Computed values

PBEsol on rescaled r2SCAN geometries gives a free-standing [111] NW (diameter 0.59 nm) of aluminum in Fm-3m, no. 225 (12 atoms per repeat, 300 K, current along the wire) (remark: not checked against measurements; partly reconstructed from the ideal cut; gapped, so only thermal carriers conduct and the value is very unsure) a conductance in the ballistic limit of 0.0060 G₀, an area-normalized ballistic conductance of 0.0017 ×10¹⁵ S/m², a conductance per unit cross section relative to bulk in the ballistic limit of 0.0011 and a conductivity normalised by its bulk value at the same constant τ of 0.0002.
PBEsol + non-self-consistent spin-orbit coupling on rescaled r2SCAN geometries predicts that a free-standing 1.52 nm diameter [100] nanowire of Ta in Im-3m (33 atoms per repeat, 300 K, current along the wire) (remark: not checked against measurements; a slightly lower magnetic state may exist) has a conductance in the ballistic limit of 25.4 G₀, an area-normalized ballistic conductance of 1.11 ×10¹⁵ S/m², a conductance per unit cross section relative to bulk in the ballistic limit of 0.594 and a conductivity normalised by its bulk value at the same constant τ of 0.376.
PBEsol + non-self-consistent spin-orbit coupling on rescaled r2SCAN geometries gives a free-standing [2-1-10] NW (diameter 0.81 nm) of osmium in P6<sub>3</sub>/mmc, no. 194 (10 atoms per repeat, 300 K, current along the wire) (remark: not checked against measurements; functionals differ widely on its moments; its moments gain little, and may vanish with more k-points) a conductance in the ballistic limit of 8.46 G₀, an area-normalized ballistic conductance of 1.29 ×10¹⁵ S/m², a conductance per unit cross section relative to bulk in the ballistic limit of 1.14 and a conductivity normalised by its bulk value at the same constant τ of 0.608.
RPBE on rescaled r2SCAN geometries predicts that a free-standing [111] NW (diameter 0.6 nm) of molybdenum in Im-3m, no. 229 (5 atoms per repeat, 300 K, current along the wire) (remark: not checked against measurements) has a ballistic quantum conductance at ΔE<sub>F</sub> = -0.2 eV of 6.19 G₀, a ballistic quantum conductance at ΔE<sub>F</sub> = -0.1 eV of 6.02 G₀, a ballistic quantum conductance at ΔE<sub>F</sub> = +0.1 eV of 6.00 G₀ and a ballistic quantum conductance at ΔE<sub>F</sub> = +0.2 eV of 6.09 G₀.
RPBE on rescaled r2SCAN geometries gives a free-standing 0.79 nm diameter [100] nanowire of Nb in Im-3m (9 atoms per repeat, 300 K, current along the wire) (remark: not checked against measurements; functionals differ widely on its moments; the k-mesh may miscount a channel) a ballistic quantum conductance at ΔE<sub>F</sub> = -0.2 eV of 9.12 G₀, a ballistic quantum conductance at ΔE<sub>F</sub> = -0.1 eV of 11.4 G₀, a ballistic quantum conductance at ΔE<sub>F</sub> = +0.1 eV of 11.2 G₀ and a ballistic quantum conductance at ΔE<sub>F</sub> = +0.2 eV of 11.4 G₀.
RPBE on rescaled r2SCAN geometries predicts that a free-standing 0.48 nm diameter [100] nanowire of IrAl in Pm-3m (4 atoms per repeat, as Al2Ir2, 300 K, current along the wire) (remark: not checked against measurements) has a conductance in the ballistic limit of 2.06 G₀, an area-normalized ballistic conductance of 0.869 ×10¹⁵ S/m², a conductance per unit cross section relative to bulk in the ballistic limit of 2.52, a conductivity normalised by its bulk value at the same constant τ of 3.04 and a percentage of ballistic conductance carried by majority-spin electrons of 49 %.
PBEsol + non-self-consistent spin-orbit coupling on rescaled r2SCAN geometries predicts that a free-standing 0.46 nm diameter [10-10] nanowire of WC in P-6m2 (8 atoms per repeat, as W4C4, 300 K, current along the wire) (remark: not checked against measurements; partly reconstructed from the ideal cut) has a ballistic quantum conductance at ΔE<sub>F</sub> = -0.2 eV of 0.738 G₀, a ballistic quantum conductance at ΔE<sub>F</sub> = -0.1 eV of 0.0244 G₀, a ballistic quantum conductance at ΔE<sub>F</sub> = +0.1 eV of 0.0331 G₀ and a ballistic quantum conductance at ΔE<sub>F</sub> = +0.2 eV of 0.620 G₀.
RPBE on rescaled r2SCAN geometries gives a free-standing [2-1-10] NW (diameter 0.46 nm) of vanadium disilicide in P6<sub>2</sub>22, no. 180 (6 atoms per repeat, as V2Si4, 300 K, current along the wire) (remark: not checked against measurements; its moments gain little, and may vanish with more k-points; gapped, so only thermal carriers conduct and the value is very unsure) a conductance in the ballistic limit of 0.0098 G₀, an area-normalized ballistic conductance of 0.0045 ×10¹⁵ S/m², a conductance per unit cross section relative to bulk in the ballistic limit of 0.0108 and a conductivity normalised by its bulk value at the same constant τ of 0.0078.
r²SCAN gives a free-standing [100] NW (diameter 1.56 nm) of gold in Fm-3m, no. 225 (45 atoms per repeat, 300 K, current along the wire) (remark: not checked against measurements) a ballistic quantum conductance at ΔE<sub>F</sub> = -0.2 eV of 19.7 G₀, a ballistic quantum conductance at ΔE<sub>F</sub> = -0.1 eV of 18.7 G₀, a ballistic quantum conductance at ΔE<sub>F</sub> = +0.1 eV of 20.2 G₀ and a ballistic quantum conductance at ΔE<sub>F</sub> = +0.2 eV of 18.2 G₀.
RPBE on rescaled r2SCAN geometries predicts that a free-standing [010] NW (diameter 0.43 nm) of nickel monosilicide in Pnma, no. 62 (4 atoms per repeat, as Ni2Si2, 300 K, current along the wire) (remark: not checked against measurements; gapped, so only thermal carriers conduct and the value is very unsure) has a conductance in the ballistic limit of 0.0512 G₀, an area-normalized ballistic conductance of 0.0270 ×10¹⁵ S/m², a conductance per unit cross section relative to bulk in the ballistic limit of 0.0479 and a conductivity normalised by its bulk value at the same constant τ of 0.0246.
r²SCAN predicts that a free-standing [2-1-10] NW (diameter 0.92 nm) of tantalum nitride in P-6m2, no. 187 (18 atoms per repeat, as Ta9N9, 300 K, current along the wire) (remark: not checked against measurements; magnetic here, unlike the bulk, perhaps spuriously; functionals differ widely on its moments) has a conductance in the ballistic limit of 4.01 G₀, an area-normalized ballistic conductance of 0.470 ×10¹⁵ S/m², a conductance per unit cross section relative to bulk in the ballistic limit of 13.2, a conductivity normalised by its bulk value at the same constant τ of 13.7 and a percentage of ballistic conductance carried by majority-spin electrons of 38 %.
r²SCAN predicts that a free-standing 0.96 nm diameter [111] nanowire of RuAl in Pm-3m (28 atoms per repeat, as Al14Ru14, 300 K, current along the wire) (remark: not checked against measurements; magnetic here, unlike the bulk, perhaps spuriously; functionals differ widely on its moments) has a conductance in the ballistic limit of 4.79 G₀, an area-normalized ballistic conductance of 0.515 ×10¹⁵ S/m², a conductance per unit cross section relative to bulk in the ballistic limit of 0.371, a conductivity normalised by its bulk value at the same constant τ of 0.198 and a percentage of ballistic conductance carried by majority-spin electrons of 42 %.
PBEsol + non-self-consistent spin-orbit coupling on rescaled r2SCAN geometries predicts that a free-standing [110] NW (diameter 0.82 nm) of molybdenum disilicide in I4/mmm, no. 139 (18 atoms per repeat, as Mo6Si12, 300 K, current along the wire) (remark: not checked against measurements; functionals differ widely on its moments; its moments gain little, and may vanish with more k-points) has a ballistic quantum conductance at ΔE<sub>F</sub> = -0.2 eV of 3.05 G₀, a ballistic quantum conductance at ΔE<sub>F</sub> = -0.1 eV of 4.87 G₀, a ballistic quantum conductance at ΔE<sub>F</sub> = +0.1 eV of 4.19 G₀ and a ballistic quantum conductance at ΔE<sub>F</sub> = +0.2 eV of 3.18 G₀.
RPBE on rescaled r2SCAN geometries predicts that a free-standing [110] NW (diameter 1.2 nm) of rhodium aluminide in Pm-3m, no. 221 (36 atoms per repeat, as Al18Rh18, 300 K, current along the wire) (remark: not checked against measurements; a slightly lower magnetic state may exist) has a conductance in the ballistic limit of 10.3 G₀, an area-normalized ballistic conductance of 0.689 ×10¹⁵ S/m², a conductance per unit cross section relative to bulk in the ballistic limit of 1.64 and a conductivity normalised by its bulk value at the same constant τ of 0.958.
PBEsol on rescaled r2SCAN geometries predicts that a free-standing 1.31 nm diameter [111] nanowire of Ag in Fm-3m (55 atoms per repeat, 300 K, current along the wire) (remark: not checked against measurements; the k-mesh may miscount a channel) has a conductance in the ballistic limit of 9.09 G₀, an area-normalized ballistic conductance of 0.540 ×10¹⁵ S/m², a conductance per unit cross section relative to bulk in the ballistic limit of 0.613 and a conductivity normalised by its bulk value at the same constant τ of 0.342.
PBEsol + non-self-consistent spin-orbit coupling on rescaled r2SCAN geometries gives a free-standing [111] NW (diameter 0.81 nm) of iridium in Fm-3m, no. 225 (24 atoms per repeat, 300 K, current along the wire) (remark: not checked against measurements; functionals differ widely on its moments; the k-mesh may miscount a channel) a conductance in the ballistic limit of 2.01 G₀, an area-normalized ballistic conductance of 0.306 ×10¹⁵ S/m², a conductance per unit cross section relative to bulk in the ballistic limit of 0.167 and a conductivity normalised by its bulk value at the same constant τ of 0.0167.
RPBE on rescaled r2SCAN geometries gives a free-standing [110] NW (diameter 0.61 nm) of nickel monoaluminide in Pm-3m, no. 221 (10 atoms per repeat, as Al5Ni5, 300 K, current along the wire) (remark: not checked against measurements; functionals differ widely on its moments; its moments gain little, and may vanish with more k-points) a ballistic quantum conductance at ΔE<sub>F</sub> = -0.2 eV of 3.66 G₀, a ballistic quantum conductance at ΔE<sub>F</sub> = -0.1 eV of 3.65 G₀, a ballistic quantum conductance at ΔE<sub>F</sub> = +0.1 eV of 4.61 G₀ and a ballistic quantum conductance at ΔE<sub>F</sub> = +0.2 eV of 4.04 G₀.
PBEsol on rescaled r2SCAN geometries gives a free-standing [111] NW (diameter 0.43 nm) of ruthenium monosilicide in Pm-3m, no. 221 (6 atoms per repeat, as Ru3Si3, 300 K, current along the wire) (remark: not checked against measurements) a ballistic quantum conductance at ΔE<sub>F</sub> = -0.2 eV of 1.56 G₀, a ballistic quantum conductance at ΔE<sub>F</sub> = -0.1 eV of 1.62 G₀, a ballistic quantum conductance at ΔE<sub>F</sub> = +0.1 eV of 2.92 G₀ and a ballistic quantum conductance at ΔE<sub>F</sub> = +0.2 eV of 2.61 G₀.
PBEsol on rescaled r2SCAN geometries gives a free-standing [100] NW (diameter 0.83 nm) of rhodium in Fm-3m, no. 225 (15 atoms per repeat, 300 K, current along the wire) (remark: not checked against measurements; functionals differ widely on its moments) a ballistic quantum conductance at ΔE<sub>F</sub> = -0.2 eV of 8.24 G₀, a ballistic quantum conductance at ΔE<sub>F</sub> = -0.1 eV of 8.30 G₀, a ballistic quantum conductance at ΔE<sub>F</sub> = +0.1 eV of 8.09 G₀ and a ballistic quantum conductance at ΔE<sub>F</sub> = +0.2 eV of 8.51 G₀.
r2SCAN on rescaled PBEsol geometries predicts that a free-standing [10-10] NW (diameter 0.86 nm) of cobalt in P6<sub>3</sub>/mmc, no. 194 (24 atoms per repeat, 300 K, current along the wire) (remark: not checked against measurements; a lower magnetic state may have been missed) has a ballistic quantum conductance at ΔE<sub>F</sub> = -0.2 eV of 6.40 G₀, a ballistic quantum conductance at ΔE<sub>F</sub> = -0.1 eV of 6.01 G₀, a ballistic quantum conductance at ΔE<sub>F</sub> = +0.1 eV of 6.22 G₀ and a ballistic quantum conductance at ΔE<sub>F</sub> = +0.2 eV of 5.21 G₀.
r²SCAN gives a free-standing [100] NW (diameter 0.95 nm) of titanium disilicide in Fddd, no. 70 (with a the shortest axis and c the longest, 24 atoms per repeat, as Ti8Si16, 300 K, current along the wire) (remark: not checked against measurements; partly reconstructed from the ideal cut; magnetic here, unlike the bulk, perhaps spuriously; functionals differ widely on its moments; its moments gain little, and may vanish with more k-points) a ballistic quantum conductance at ΔE<sub>F</sub> = -0.2 eV of 2.21 G₀, a ballistic quantum conductance at ΔE<sub>F</sub> = -0.1 eV of 1.79 G₀, a ballistic quantum conductance at ΔE<sub>F</sub> = +0.1 eV of 2.87 G₀ and a ballistic quantum conductance at ΔE<sub>F</sub> = +0.2 eV of 3.35 G₀.
GGA-PBEsol gives a free-standing [111] NW (diameter 1.25 nm) of platinum in Fm-3m, no. 225 (55 atoms per repeat, 300 K, current along the wire) (remark: not checked against measurements) a ballistic quantum conductance at ΔE<sub>F</sub> = -0.2 eV of 10.6 G₀, a ballistic quantum conductance at ΔE<sub>F</sub> = -0.1 eV of 9.06 G₀, a ballistic quantum conductance at ΔE<sub>F</sub> = +0.1 eV of 7.77 G₀ and a ballistic quantum conductance at ΔE<sub>F</sub> = +0.2 eV of 6.71 G₀.
PBEsol on rescaled r2SCAN geometries predicts that a free-standing [110] NW (diameter 0.42 nm) of niobium phosphide in I4<sub>1</sub>md, no. 109 (4 atoms per repeat, as Nb2P2, 300 K, current along the wire) (remark: not checked against measurements; the relaxation wasn't fully converged) has a conductance in the ballistic limit of 1.85 G₀, an area-normalized ballistic conductance of 1.07 ×10¹⁵ S/m², a conductance per unit cross section relative to bulk in the ballistic limit of 14.9, a conductivity normalised by its bulk value at the same constant τ of 21.7 and a percentage of ballistic conductance carried by majority-spin electrons of 54 %.
r²SCAN gives a free-standing 1.04 nm diameter [110] nanowire of W in Im-3m (24 atoms per repeat, 300 K, current along the wire) (remark: not checked against measurements; magnetic here, unlike the bulk, perhaps spuriously) a conductance in the ballistic limit of 7.78 G₀, an area-normalized ballistic conductance of 0.706 ×10¹⁵ S/m², a conductance per unit cross section relative to bulk in the ballistic limit of 0.892, a conductivity normalised by its bulk value at the same constant τ of 0.367 and a percentage of ballistic conductance from the spin channel that dominates transport of 57 %.
RPBE on rescaled r2SCAN geometries predicts that a free-standing [0001] NW (diameter 0.96 nm) of molybdenum phosphide in P-6m2, no. 187 (16 atoms per repeat, as Mo8P8, 300 K, current along the wire) (remark: not checked against measurements; functionals differ widely on its moments) has a ballistic quantum conductance at ΔE<sub>F</sub> = -0.2 eV of 6.23 G₀, a ballistic quantum conductance at ΔE<sub>F</sub> = -0.1 eV of 5.99 G₀, a ballistic quantum conductance at ΔE<sub>F</sub> = +0.1 eV of 3.86 G₀ and a ballistic quantum conductance at ΔE<sub>F</sub> = +0.2 eV of 5.53 G₀.
PBEsol on rescaled r2SCAN geometries gives a free-standing [110] NW (diameter 0.61 nm) of titanium trialuminide in I4/mmm, no. 139 (D022 structure, 10 atoms per repeat, as Al7Ti3, 300 K, current along the wire) (remark: not checked against measurements) a conductance in the ballistic limit of 2.99 G₀, an area-normalized ballistic conductance of 0.803 ×10¹⁵ S/m², a conductance per unit cross section relative to bulk in the ballistic limit of 1.64, a conductivity normalised by its bulk value at the same constant τ of 0.954 and a percentage of ballistic conductance carried by majority-spin electrons of 57 %.
PBEsol + non-self-consistent spin-orbit coupling on rescaled r2SCAN geometries predicts that a free-standing [010] NW (diameter 1.06 nm) of rhodium silicide in Pnma, no. 62 (20 atoms per repeat, as Rh10Si10, 300 K, current along the wire) (remark: not checked against measurements; partly reconstructed from the ideal cut) has a conductance in the ballistic limit of 5.32 G₀, an area-normalized ballistic conductance of 0.470 ×10¹⁵ S/m², a conductance per unit cross section relative to bulk in the ballistic limit of 1.25 and a conductivity normalised by its bulk value at the same constant τ of 0.681.
PBEsol on rescaled r2SCAN geometries gives a free-standing [110] NW (diameter 0.96 nm) of niobium arsenide in I4<sub>1</sub>md, no. 109 (20 atoms per repeat, as Nb10As10, 300 K, current along the wire) (remark: not checked against measurements; partly reconstructed from the ideal cut) a ballistic quantum conductance at ΔE<sub>F</sub> = -0.2 eV of 3.33 G₀, a ballistic quantum conductance at ΔE<sub>F</sub> = -0.1 eV of 3.18 G₀, a ballistic quantum conductance at ΔE<sub>F</sub> = +0.1 eV of 3.63 G₀ and a ballistic quantum conductance at ΔE<sub>F</sub> = +0.2 eV of 3.65 G₀.
RPBE on rescaled r2SCAN geometries gives a free-standing 1.5 nm diameter [110] nanowire of PtAl in P213 (84 atoms per repeat, as Al42Pt42, 300 K, current along the wire) (remark: not checked against measurements; functionals differ widely on its moments; the k-mesh may miscount a channel) a conductance in the ballistic limit of 4.52 G₀, an area-normalized ballistic conductance of 0.193 ×10¹⁵ S/m², a conductance per unit cross section relative to bulk in the ballistic limit of 0.853, a conductivity normalised by its bulk value at the same constant τ of 0.374 and a percentage of ballistic conductance carried by majority-spin electrons of 51 %.
RPBE on rescaled r2SCAN geometries gives a free-standing [100] NW (diameter 1.05 nm) of nickel disilicide in Fm-3m, no. 225 (36 atoms per repeat, as Ni12Si24, 300 K, current along the wire) (remark: not checked against measurements) a conductance in the ballistic limit of 5.20 G₀, an area-normalized ballistic conductance of 0.448 ×10¹⁵ S/m², a conductance per unit cross section relative to bulk in the ballistic limit of 0.788 and a conductivity normalised by its bulk value at the same constant τ of 0.492.
PBEsol on rescaled r2SCAN geometries gives a free-standing [010] NW (diameter 0.57 nm) of platinum silicide in Pnma, no. 62 (6 atoms per repeat, as Pt3Si3, 300 K, current along the wire) (remark: not checked against measurements; run without spin, though it may be magnetic) a ballistic quantum conductance at ΔE<sub>F</sub> = -0.2 eV of 3.57 G₀, a ballistic quantum conductance at ΔE<sub>F</sub> = -0.1 eV of 3.42 G₀, a ballistic quantum conductance at ΔE<sub>F</sub> = +0.1 eV of 2.15 G₀ and a ballistic quantum conductance at ΔE<sub>F</sub> = +0.2 eV of 1.30 G₀.
RPBE on rescaled r2SCAN geometries gives a free-standing [100] NW (diameter 0.78 nm) of zirconium nitride in Fm-3m, no. 225 (18 atoms per repeat, as Zr9N9, 300 K, current along the wire) (remark: not checked against measurements) a conductance in the ballistic limit of 6.70 G₀, an area-normalized ballistic conductance of 1.08 ×10¹⁵ S/m², a conductance per unit cross section relative to bulk in the ballistic limit of 1.05 and a conductivity normalised by its bulk value at the same constant τ of 0.816.